Within r2SCAN, LaYbO3 in Pnma is found to have a number of electrons in occupied 4f states per Yb atom of 13, a DOS-weighted average of E − E_VBM over occupied Yb 4f states of -1.49 eV, a number of electrons in occupied 2p states per O atom of 4.8 and a DOS-weighted average of E − E_VBM over occupied O 2p states of -2.47 eV.